Calculated properties

BaMo0.75Zr0.25O3 (P4/mmm), substitutionally disordered alloy | r²SCAN+U | average Mo–O nearest-neighbor distance 2.05 Å | average Zr–O nearest-neighbor distance 2.09 Å
Co21Ga0.5Hf1.5B6 (Fm-3m), substitutionally disordered alloy | r2SCAN meta-GGA | average Co–Ga nearest-neighbor distance 2.39 Å | average Co–Hf nearest-neighbor distance 2.48 Å
AgInSe0.208S1.792 (I-42d), random alloy | r²SCAN+rVV10 | average Ag–Se nearest-neighbor distance 2.66 Å | average Ag–S nearest-neighbor distance 2.54 Å | average In–Se nearest-neighbor distance 2.58 Å | average In–S nearest-neighbor distance 2.47 Å
Mg0.733Ca0.267CN2 (R-3m), substitutionally disordered alloy | r2SCAN meta-GGA | average Mg–N nearest-neighbor distance 2.22 Å | average Ca–N nearest-neighbor distance 2.40 Å
Ni0.492Al0.508 (Fm-3m), substitutionally disordered alloy | r2SCAN meta-GGA | average Ni–Ni nearest-neighbor distance 2.62 Å | average Ni–Al nearest-neighbor distance 2.53 Å | average Al–Al nearest-neighbor distance 2.71 Å
La2NiPt0.75Ti0.25O6 (P21/c), random alloy | r²SCAN+U | average Pt–O nearest-neighbor distance 2.03 Å | average Ti–O nearest-neighbor distance 1.97 Å
Mg0.5Zn0.5SiP2 (I-42d), substitutionally disordered alloy | r2SCAN meta-GGA | average Mg–P nearest-neighbor distance 2.51 Å | average Zn–P nearest-neighbor distance 2.40 Å
Ta0.5Nb0.5N (P-6m2), substitutionally disordered alloy | r2SCAN meta-GGA | average Ta–N nearest-neighbor distance 2.22 Å | average Nb–N nearest-neighbor distance 2.24 Å